Simulation summary

elementary step NH3* → NH2* + H* on N(CH3)2-covered Mo(110) with 4.5 preadsorbed N(CH3)2 per nm², in-plane cell area 1.12 nm² | harmonic transition-state theory on optB88-vdW//rev-vdW-DF2 (remark: the same calculation in rev-vdW-DF2 missed its lab check on clean surfaces' barriers; the barrier may be too high, as the path starts above the reactants' lowest state; the layer rearranges into a higher form than its reference, and a lower one may exist; any barrier to entering the layer is left out) | log10 of the reaction probability per collision from the gas (300 °C, if the layer doesn't block it): -4.3
the reaction CH3CH(CH3)OH* → CH3CH(CH2)OH* + H* on Ru(0001) precovered with 1.9 (EtCp) per nm², 1.59 nm² cell | harmonic transition-state theory on r2SCAN+rVV10//rev-vdW-DF2 (remark: the same calculation in rev-vdW-DF2 missed its lab check on clean surfaces' barriers; any barrier to entering the layer is left out; may be too fast, as any rise to the separated fragments isn't counted) | log10 of the reaction probability per collision from the gas (300 °C, if the layer doesn't block it): -2.9